crystal, space group, method, remark, ΔHf [eV atom⁻¹], measured
Sc4Ga3N7, R3m, PET-OMat-S (machine-learned potential), -, -1.12, -
tetragonal InAl4P5, "I-4m2, no. 119", hybrid DFT (HSE06), -, -0.65, -
Ag2CuSbS4, I-42m, DFT (PBEsol), -, -0.14, -
monoclinic Mg2Hg4TeSSe4, "C2/m, no. 12", r2SCAN+rVV10, -, -0.52, -
rhombohedral Ti2PtNiGe2, "R3m, no. 160", DFT (r2SCAN), -, -0.84, -
RbClF2, R-3m, DFT (LDA), doubtful: it includes the strain energy of another functional's geometry, -1.89, -
rhombohedral Y2TeH4, "R-3m, no. 166", hybrid DFT (HSE06), -, -0.96, -
Ba2LaHfO6, C2/m, DFT (r2SCAN), -, -3.22, -
chalcopyrite AgInS2, I-42d, PET-OMat-S (machine-learned potential), -, -0.45, -
orthorhombic SrAlGaPo4, "I222, no. 23", LAK, doubtful: it includes the strain energy of another functional's geometry, -0.58, -
hexagonal BaSi2, "P63mc, no. 186", RPA@r2SCAN, -, -0.34, BaSi2 (Pnma): formation enthalpy = -36.6 kcal/mol (298 K)
hexagonal Y3Ni2CuAl3, "P-62m, no. 189", DFT (LDA), doubtful: it includes the strain energy of another functional's geometry, -0.56, -
CuHgInTe3, Cm, SCAN+rVV10, doubtful: it includes the strain energy of another functional's geometry, -0.23, -
Ag2ZnGeSe4, I-42m, PET-OMat-S (machine-learned potential), -, -0.31, -
tetragonal YCoIn5, "P4/mmm, no. 123", hybrid DFT (HSE06), -, -0.24, -
rhombohedral Ga3Al4P3As4, "R3m, no. 160", mBEEF, doubtful: it includes the strain energy of another functional's geometry, -0.59, -
Cd3PbSTe3, P3m1, hybrid DFT (HSE06), -, -0.51, -
monoclinic Cs2AgAuCd2Se4, "C2/m, no. 12", r2SCAN+D3(BJ)-ATM, doubtful: it includes the strain energy of another functional's geometry, -0.85, -
monoclinic HfTiSi4C6, "Cm, no. 8", PET-MAD-S 1.6 (machine-learned potential), -, -0.23, -
monoclinic RbTlIn2Cl4, "P2/m, no. 10", OFR2, -, -1.19, -
Rb2YScS4, P-3m1, PET-OMat-S (machine-learned potential), -, -1.79, -
monoclinic Be2Pb2PAs3, "C2, no. 5", hybrid DFT (HSE06), -, -0.09, -
Sc4InGaN6, C2/m, DFT (PBEsol), -, -1.32, -
orthorhombic SrCa2As2P, "Amm2, no. 38", r2SCAN+rVV10, -, -1.28, -